DFT results

r²SCAN+rVV10 gives a single GaSe sheet on a polar monolayer Al<sub>2</sub>Se<sub>3</sub> substrate of the α-In<sub>2</sub>Se<sub>3</sub> structure type ((1×1)/(1×1) heterostructure, polar layer lattice-matched by strain and polarized away from the GaSe on its six-coordinate side) (remark: not checked against measurements) a valence band maximum of GaSe relative to the vacuum level below the polar layer of -4.015 eV.